Computed values

## C₇H₅P (space group Pc), -0.5% [010] uniaxial strain
HSE06+D3 results
remark: doubtful: the cell may not be fully relaxed
me*: 2.29 m_0

## CaPdPO₆ (space group P312), at the lattice parameters of BaPdPO₆
DFT (PBEsol) results
shear modulus (VRH average): 26.53 GPa
Young's modulus (Voigt–Reuss–Hill average): 68.63 GPa
C11: 195.7 GPa
C12: 69.33 GPa
C13: -3.24 GPa
C33: 72.33 GPa

## Mg₂AlSi₂ (space group Immm), +0.8% [010] uniaxial strain
DFT (PBEsol) results
density of states N(E) averaged over approximately EF ± 0.2 eV: 0.363 states/eV per atom
ΔE vs. the undeformed cell: 0.535 meV atom⁻¹
σ (uniaxial, tension positive): 1.062 GPa

## ordered MgSe₀.₁₂₅Te₀.₈₇₅ (space group Pmm2), +4.5% [010] uniaxial strain, lateral dimensions fixed
SCAN results
calculated band gap: 2.50 eV

## LaCuP (space group P6₃/mmc)
DFT (PBEsol) results
volume: 19.3 A^3/atom

## Hf₂ZrSnS₈ (space group P2/m)
PBE0 results
calculated minimum direct band gap: 2.175 eV

## RhAl₂ (space group Fm-3m)
PBEsol+DMFT results
largest screened d-shell local moment in the paramagnetic phase: 0.035 μB
max. d-shell μ_inst: 1.061 μB
quasiparticle mass renormalisation: 1.027

## CrFePt₂ (space group Pmm2)
PET-OMat-S (machine-learned potential) results
remark: not the ground state
volume: 13.3 A^3/atom

## LiVPtZn (space group F-43m)
DFT (PBEsol) results
volume: 13.1 A^3/atom

## Ga₄Al₄Se₇S (space group P3m1), at a pressure of 1.5 GPa
r²SCAN+D3(BJ) results
calculated minimum direct band gap: 1.536 eV

## Co₂CuPtIr₂Si₆ (space group Pm)
DFT (LDA) results
remark: doubtful: the cells may differ in a second way, such as a distortion that only some of them made, so their differences needn't come from the stated change
density of states N(E) averaged over approximately EF ± 0.4 eV: 0.376 states/eV per atom

## Rb2Al2Se3S (space group P1)
hybrid DFT (HSE06) results
distance from aluminum to the furthest atom in its first coordination sphere: 2.397 Å

## Ni₆ZnSn (space group P-6m2)
DFT (r2SCAN) results
formation enthalpy: -0.10 eV per atom

## Ca₂YS₃ (space group P-3m1)
DFT (PBEsol) results
softest optical mode frequency at q = 0 (negative if unstable): 121.1 cm-1

## Co2BiAsS2 (space group P21), on the lattice of Ir2BiAsS2
DD-RSH-CAM results
calculated band gap: 1.20 eV

## MgZrPdCd (space group F-43m)
vdW-DF-cx results
volume: 18.6 A^3/atom